compound & space group & functional & lowest Γ-point phonon frequency excluding acoustic modes (imaginary reported as negative) [cm-1] & orientationally averaged electronic relative permittivity ε$_r$,∞ & long-wavelength refractive index n$_∞$ averaged over polarisation directions & double refraction (n$_e$ − n$_o$) \\
\hline
Be3Zn3S5Se & P3m1 & DFT (PBEsol) & 46.14 & 5.908 & 2.431 & 0.037 \\